Computed values

| Crystal | Symmetry | Case | Theory | Heat of formation [eV/atom] |
|---|---|---|---|---|
| PtSe3W | #166 | - | r2SCAN+rVV10 | -0.38 |
| BaIr2S4 | #11 | without spin polarization | DFT (r2SCAN) | -1.04 |
| NSc4 | #10 | - | DFT (r2SCAN) | -0.85 |
| La2MgNiO5 | #62 | - | r2SCAN+U | -2.98 |
| GeW2 | #11 | - | DFT (r2SCAN) | 0.10 |
| O4ReZr | #109 | - | DFT (r2SCAN) | -2.54 |
| Ca3O5Zr | #26 | without spin polarization | DFT (r2SCAN) | -3.40 |
| Ge2SiP4 | P2/m | - | r2SCAN+rVV10 | -0.05 |